DFT results

Cu2Ga2TeSe3 (space group C2) | DFT-r2SCAN | lattice thermal conductivity in its best direction at 300 K by the Boltzmann equation in r2SCAN: 7.61 W/(m K)
Pr2Si (space group Pnma) | DFT-r2SCAN (remark: 4f moments left out) | largest atomic moment: 0.37 μB | magnetisation: 0.24 T | size of the spin polarisation at Fermi level: 0.00 % | lead of parallel spins over the best other order: 22 meV per magnetic atom
CuFeO3 (space group R-3) | r²SCANh | net magnetic moment: 0.60 μB/atom
Sn(SeO4)2 (space group C2/c) | r²SCAN+rVV10 | calculated least direct gap: 3.04 eV
orthorhombic BaI2 (space group Pnma) | DFT-HSE06 | highest vibration at Γ, without the longitudinal shift, in HSE06: 101 cm⁻¹ | scattering efficiency of the strongest Raman line above 50 cm⁻¹ in HSE06: 44.1 10⁻⁹ per cm and steradian | scattering efficiency of all the Raman lines above 50 cm⁻¹, longitudinal ones aside, in HSE06: 208.3 10⁻⁹ per cm and steradian | share of the strongest Raman line in the spectrum's area, in HSE06: 21 %
orthorhombic MgSnN2 | DFT-HSE06 | lattice thermal conductivity along a at 300 K by the Boltzmann equation in HSE06: 46.24 W/(m K) | lattice thermal conductivity along b at 300 K by the Boltzmann equation in HSE06: 44.81 W/(m K) | lattice thermal conductivity along c at 300 K by the Boltzmann equation in HSE06: 48.97 W/(m K) | free path beyond which half of the heat is carried at 300 K by the Boltzmann equation in HSE06: 408.9 nm | mean lattice thermal conductivity with one isotope of each element at 300 K by the Boltzmann equation in HSE06: 51.35 W/(m K) | share of the heat-carrying phonons' scattering that is by four-phonon collisions at 300 K by the Boltzmann equation in HSE06: 2.5 %
α-quartz SiO2 | Boltzmann equation in r²SCAN+rVV10 | share of the lattice thermal conductivity that is tunnelling between modes at 300 K by the Boltzmann equation in r2SCAN: 4.05 % | ratio of the best direction's lattice thermal conductivity to the worst's at 300 K by the Boltzmann equation in r2SCAN: 2.08 | lattice thermal conductivity in its worst direction at 300 K by the Boltzmann equation in r2SCAN: 5.85 W/(m K) | mean width of the phonons, as a share of their frequency, at 300 K by the Boltzmann equation in r2SCAN: 1.52 % | mean lattice thermal conductivity at 300 K by the Boltzmann equation in r2SCAN: 7.96 W/(m K) | mean lattice thermal conductivity in r2SCAN with dispersion forces at 300 K in grains of 20 nm: 4.46 W/(m K); vs lab value: thermal conductivity = 7.6 W/(m K) (quartz, 293 K)
SrCrReO6 (space group P312), temperature: 300, mass of: Re, mass: 52.0 | Boltzmann equation in r²SCAN, with Re's mass set to 52 (remark: without scattering by spins) | mean lattice thermal conductivity at 300 K by the Boltzmann equation in r2SCAN, with one element's mass changed: 5.07 W/(m K) | lattice thermal conductivity in its best direction at 300 K by the Boltzmann equation in r2SCAN, with one element's mass changed: 5.85 W/(m K) | lattice thermal conductivity in its worst direction at 300 K by the Boltzmann equation in r2SCAN, with one element's mass changed: 3.49 W/(m K) | ratio of the best direction's lattice thermal conductivity to the worst's at 300 K by the Boltzmann equation in r2SCAN, with one element's mass changed: 1.68 | mean lattice thermal conductivity with one isotope of each element at 300 K by the Boltzmann equation in r2SCAN, with one element's mass changed: 5.08 W/(m K) | lattice thermal conductivity along a at 300 K by the Boltzmann equation in r2SCAN, with one element's mass changed: 5.85 W/(m K)
La2In3Ge3 (space group Pmmm) | DFT-r2SCAN | shear modulus: 31 GPa | Young's modulus: 80 GPa
Ag2GaBSe4 (space group I-4) | a fit to the RPA's screening (on r²SCAN's bands) | inverse range of the screening: 1.25 Å⁻¹
YPt7Ge2 (space group I4/mmm) | anisotropic Eliashberg theory in r²SCAN | superconducting temperature by anisotropic Eliashberg theory in r2SCAN: 0.0 K
zinc-blende CdS (space group F-43m) | HSE06, with r²SCAN's spin-orbit correction | calculated band gap in the photodiode: 2.18 eV
zinc-blende ZnS (space group F-43m), temperature: 300, grain: 20, mass of: S, mass: 79.0 | Boltzmann equation in r²SCAN, with S's mass set to 79 | mean lattice thermal conductivity in grains of 20 nm at 300 K by the Boltzmann equation in r2SCAN, with one element's mass changed: 6.10 W/(m K)
BaMn4Cl12 (space group Im-3) | r²SCAN+U+rVV10 | largest atomic moment: 4.21 μB | lead of parallel spins over the best other order: 44 meV per magnetic atom
TaNbB(170) surface (space group Cmcm) | r²SCAN+rVV10 | work function: 4.29 eV
RhSb2 (space group P21/c), (010) surface | DFT-r2SCAN | surface energy: 1.04 J/m2
Fe4CoSn(001) surface (space group P4/mmm) | DFT-r2SCAN | surface energy: 0.69 J/m2
La2NiOsO6 (space group R-3) | DFT-r2SCAN | formation energy: -2.45 eV/atom
ordered GdI0.5Cl2.5(001) surface (space group Amm2) | DFT-r2SCAN | surface energy: 0.02 J/m2
osbornite (TiN) | DFT-r2SCAN | formation energy: -1.95 eV/atom; vs lab value: formation enthalpy = -337.6 kJ/mol (osbornite, 298 K)
Ti6Sn2O (space group I4/mmm) | DFT-r2SCAN | shear modulus: 55 GPa | Young's modulus: 145 GPa
ordered Cd0.25Zn0.75S (space group Pmn21) | r²SCANh | volume: 20.9 Å³/atom
GdPt2Si2(112) surface (space group P4/nmm) | r²SCAN+rVV10 | surface energy: 1.58 J/m2
Ho2Ir2Si(11-1) surface (space group C2/c) | DFT-r2SCAN | surface energy: 1.40 J/m2